Simulation summary

Calculations on NaIn3 intermetallic (Pm-3m) with DFT (LDA) (remark: doubtful) yield a mean Fermi velocity of 10.22 10⁵ m/s. With PET-OMat-S (machine-learned potential), we obtain for FeSi (Pm-3m) a volume of 10.5 Å³ per atom.